Simulation summary

| Crystal | Symmetry | Case | Theory | Thermopower at 300 K for a doping level of 1e+18 cm⁻³ [uV/K] | Thermopower at 300 K for a doping level of 1e+19 cm⁻³ [uV/K] | Thermopower at 300 K for a doping level of 1e+20 cm⁻³ [uV/K] | Thermopower at 300 K for a doping level of 1e+21 cm⁻³ [uV/K] |
|---|---|---|---|---|---|---|---|
| GaSi3C3N | Pm | holes | HSE06 with spin–orbit coupling | 488 | 294 | 129 | 53 |
| cesium magnesium hydride CsMgH3 | R-3m | holes | HSE06 with spin–orbit coupling | 638 | 440 | 247 | 88 |